Computed values

beta-NaAlO2 by r2SCAN meta-GGA → E_f -2.83 eV atom⁻¹ [measured: formation enthalpy = -1136 kJ/mol (298 K)]
C14 HfAl2 by GGA-PBEsol → magnetic moment per atom 0.00 μB per atom
In2Ta3HSe6 (space group P63/mcm) by GGA-PBEsol → E_f -0.68 eV atom⁻¹
Hg2OCl (space group P2/c) by r2SCAN+rVV10 → magnetic moment per atom 0.00 μB per atom